{"formula": "aqueous half-reaction [MoOF4(H2O)]⁻ + e⁻ ⇌ [MoF4(OH)2]²⁻", "xc": "PBE0-D3(BJ)/SMD//B3LYP-D4 with no outer waters and a literature proton hydration energy", "remark": "the same calculation in ωB97M-V/SMD missed its lab check; the method's mean absolute error on like measurements is 0.38 V", "standard reduction potential vs SHE [V]": -0.93}
{"formula": "aqueous half-reaction [Fe(C2H7NO)(H2O)5]³⁺ + e⁻ ⇌ [Fe(C2H7NO)(H2O)4]²⁺ + H2O", "case": "ligand, in any protonation state: ethanolamine", "xc": "ωB97M-V/SMD//B3LYP-D4 with no outer waters and a literature proton hydration energy", "remark": "this method missed its lab check; the method's mean absolute error on like measurements is 0.49 V", "standard reduction potential vs SHE [V]": 1.55}
{"formula": "the aqueous half-reaction [MoO2F2(H2O)2] + H⁺ + e⁻ ⇌ [MoOF2(OH)(H2O)2]", "xc": "r²SCAN-D4/SMD//B3LYP-D4 with no outer waters", "remark": "the same calculation in ωB97M-V/SMD missed its lab check; the method's mean absolute error on like measurements is 0.26 V; a structure keeps a stray imaginary mode", "standard reduction potential vs SHE [V]": -0.28}
{"formula": "aqueous half-reaction [MoO2F2(OH)(H2O)]⁻ + e⁻ ⇌ [MoOF2(OH)3]²⁻", "xc": "PBE0-D3(BJ)/SMD//B3LYP-D4 with 12 explicit outer waters", "remark": "the method's mean absolute error on like measurements is 0.19 V", "standard reduction potential vs SHE [V]": -0.04}
{"formula": "aqueous half-reaction [Mn(H2O)6]³⁺ + e⁻ ⇌ [Mn(H2O)6]²⁺", "xc": "ωB97M-V/SMD//B3LYP-D4 with no outer waters and a literature proton hydration energy", "remark": "this method missed its lab check; the method's mean absolute error on like measurements is 0.49 V", "standard reduction potential vs SHE [V]": 2.62}
{"formula": "aqueous half-reaction [Ru(C5H7O2)(H2O)4]²⁺ + e⁻ ⇌ [Ru(C5H7O2)(H2O)4]⁺", "case": "ligand, in any protonation state: acetylacetonate", "xc": "PBE0-D3(BJ)/SMD//B3LYP-D4 with no outer waters and a literature proton hydration energy", "remark": "the same calculation in ωB97M-V/SMD missed its lab check; the method's mean absolute error on like measurements is 0.38 V; a structure keeps a stray imaginary mode", "standard reduction potential vs SHE [V]": 0.19}
{"formula": "aqueous half-reaction [RuOF4(OH)]⁻ + 2 H⁺ + 2 e⁻ ⇌ [RuF4(OH)(H2O)]⁻", "xc": "LC-ωPBE-D3(BJ)/SMD//B3LYP-D4 with no outer waters", "remark": "the same calculation in ωB97M-V/SMD missed its lab check; the method's mean absolute error on like measurements is 0.44 V", "standard reduction potential vs SHE [V]": 1.81}
{"formula": "aqueous half-reaction [Cu(C5H7NO4)(H2O)3] + e⁻ ⇌ [Cu(C5H7NO4)(H2O)]⁻ + 2 H2O", "case": "ligand, in any protonation state: L-glutamate", "xc": "ωB97M-V/SMD//B3LYP-D4 with 12 explicit outer waters", "remark": "the method's mean absolute error on like measurements is 0.19 V", "standard reduction potential vs SHE [V]": 0.07}
{"formula": "aqueous half-reaction [SnF4(H2O)2] + 2 e⁻ ⇌ [SnF4]²⁻ + 2 H2O", "xc": "PBE0-D3(BJ)/SMD//B3LYP-D4 with no outer waters and a literature proton hydration energy", "remark": "the same calculation in ωB97M-V/SMD missed its lab check; the method's mean absolute error on like measurements is 0.38 V", "standard reduction potential vs SHE [V]": -0.19}
{"formula": "aqueous half-reaction [AsO(OH)3] + 2 e⁻ ⇌ [AsO2(OH)]²⁻ + H2O", "xc": "PBE0-D3(BJ)/SMD//B3LYP-D4 with 12 explicit outer waters", "remark": "the method's mean absolute error on like measurements is 0.19 V", "standard reduction potential vs SHE [V]": -0.17}
{"formula": "aqueous half-reaction [MoO(OH)3(H2O)] + H2O + e⁻ ⇌ [Mo(OH)5(H2O)]⁻", "xc": "r²SCAN-D4/SMD//B3LYP-D4 with 12 explicit outer waters", "remark": "the method's mean absolute error on like measurements is 0.30 V", "standard reduction potential vs SHE [V]": -0.93}
{"formula": "aqueous half-reaction [RuF(OH)3(H2O)2] + e⁻ ⇌ [RuF(OH)3(H2O)2]⁻", "xc": "ωB97M-V/C-PCM//B3LYP-D4 with no outer waters and a literature proton hydration energy", "remark": "the same calculation in ωB97M-V/SMD missed its lab check", "standard reduction potential vs SHE [V]": 0.05}